First-principles data

C3 Cd2 Li1 Ti6 (Cm) / AM05 (remark: doubtful: it includes the strain energy of another functional's geometry) / formation energy referenced to the R3m phases of LiTi2C and CdTi2C: -21.16 meV per atom
3R-indium(II) selenide, +3% [1-100] uniaxial strain / PET-OMAD-S+D3(BJ) (machine-learned potential) / V/N: 27.6 Å³/atom
Al1 Ge1 Re1 (P4/nmm) / WC / calculated band-gap energy: 0.18 eV
Cl4 Cs2 F2 Ge1 (I4/mmm) / r²SCAN+D3(BJ) / static ε_r: 5.5
B5N3Sb2 (Imm2) / LDA / electronic DOS in a window of about ±0.2 eV centered on the Fermi energy: 0.151 states/eV per atom
Mg2PbSiPAs3 (P1) / HSE06 / calculated band-gap energy: 1.32 eV
B3 V1 (R-3m), lattice parameters set to WB3 values / HSE06 / wavenumber of the lowest-lying optical phonon at the Brillouin zone centre (negative if imaginary): 210.7 cm-1
Cr1 Ge2 V1 Zr2 (Immm) / TASK / electronic DOS in a window of about ±0.4 eV centered on the Fermi energy: 0.734 states/eV per atom / spin polarisation near the Fermi level: 30.39 % / maximum atom-resolved spin moment: 3.617 Bohr magnetons
BaZnGa2Al (I-4m2), +1% uniaxial strain along [001] / r²SCAN+SOC / electronic DOS in a window of about ±0.2 eV centered on the Fermi energy: 0.317 states/eV per atom / energy relative to the unstrained structure: 0.504 meV per atom / σ_uniaxial (tensile > 0): 0.647 GPa
Se1 Sr3 Te2 (Immm) / PBEsol / mean high-frequency relative permittivity: 5.979 / isotropically averaged refractive index n(λ → ∞): 2.445
Zr3TiAu4Al4 (C2/m) / EAM (force field) (remark: doubtful: it relaxed to a cell whose proportions differ from the given one's by over 8%) / compression modulus: 107 GPa
Ag1 Cl2 Cu1 (P-4m2) / AM05 / wavenumber of the lowest-lying optical phonon at the Brillouin zone centre (negative if imaginary): 28.91 cm-1
Cu1 In1 Y1 (P63/mmc) / PBEsol / ρλ figure of merit for basal-plane transport: 16.40 10⁻¹⁶ Ω m² / ρλ along the c-axis: 7.231 10⁻¹⁶ Ω m² / ν_VRH: 0.269 / longitudinal acoustic velocity (polycrystalline average): 4.393 km/s / polycrystalline transverse sound velocity: 2.469 km/s / Debye temperature Θ_D from the average sound velocity: 297.4 K
C2 Si1 Zr1 (Pmn21) / PET-OMAD-S (machine-learned potential) / V/N: 11.5 Å³/atom
Au6 Pd1 (P4/mmm) / SevenNet-l3i5 (machine-learned potential) / C44: 36.82 GPa / ν_VRH: 0.409 / longitudinal acoustic velocity (polycrystalline average): 3.153 km/s / polycrystalline transverse sound velocity: 1.239 km/s / Debye temperature Θ_D from the average sound velocity: 156.1 K
Bi1 Ga1 O6 Zn2 (R3) / r2SCAN / electron effective mass m*: 0.20 m₀